According to r2SCAN meta-GGA, Cl migration by the interstitial mechanism in zinc-blende GaAs (space group F-43m) (path: the lowest for long-range travel, charge +1) (remark: a rival form or path lies close; this method missed its lab check) has a migration barrier at a hydrostatic volume change of -1.5% of 1.200 eV, a migration barrier at a hydrostatic volume change of +1.5% of 1.146 eV, a migration barrier at -2% biaxial strain in the (001) plane in the most favourable orientation of 1.070 eV, a migration barrier at +2% biaxial strain in the (001) plane in the most favourable orientation of 1.070 eV, a migration barrier at -1% strain under uniaxial stress along [110] in the most favourable orientation of 1.201 eV and a migration barrier at +1% strain under uniaxial stress along [110] in the most favourable orientation of 1.200 eV.
According to GGA-PBEsol, vacancy-assisted diffusion of substitutional Ni on Mo sites in Mo (path: the lowest for long-range travel) (remark: this method missed its lab check) has a migration barrier at a hydrostatic volume change of -1.5% of 1.126 eV, a migration barrier at a hydrostatic volume change of +1.5% of 1.158 eV, a migration barrier at -2% biaxial strain in the (110) plane in the most favourable orientation of 1.034 eV, a migration barrier at +2% biaxial strain in the (110) plane in the most favourable orientation of 1.051 eV, a migration barrier at -1% strain under uniaxial stress along [100] in the most favourable orientation of 1.121 eV and a migration barrier at +1% strain under uniaxial stress along [100] in the most favourable orientation of 1.127 eV.